Computed values

r2SCAN on r2SCAN+rVV10 geometries gives a free-standing (101) film of 8 cation layers cut from polar orthorhombic (Pca21) ZrO2 (polar axis c, with 1 HF taken up on each face per 37 Å² cell) (remark: not checked against measurements; includes the effect of the field from its faces' net charge; the bare film is only metastable; it may have no barrier to the lower form; only metastable) a reaction energy per HF taken up by the bare film (negative if exothermic) of -2.779 eV.
one-shot HSE06 on r2SCAN+rVV10 orbitals and geometries gives a free-standing (011) film of 8 cation layers cut from polar orthorhombic (Pca21) Hf0.5Zr0.5O2 (polar axis c, Hf and Zr in alternate planes, with 2 × (F⁻ added on the positive face and O replaced by F on the negative face) per 37 Å² cell) (remark: not checked against measurements; includes the effect of the field from its faces' net charge; the bare film is only metastable; it may have no barrier to the lower form; only metastable) a formation energy per surface charge pair from the bare film and HF, with H2O as byproduct (negative values are favorable) of -2.236 eV.
PBEsol on r2SCAN+rVV10 geometries predicts that a free-standing (011) film of 8 cation layers cut from polar orthorhombic (Pca21) HfO2 (polar axis c, with 5 H2O taken up on each face per 37 Å² cell) (remark: the same calculation in r2SCAN+rVV10 missed its lab check; includes the effect of the field from its faces' net charge; the bare film is only metastable) has a reaction energy per H2O taken up by the bare film (negative if exothermic) of -1.157 eV.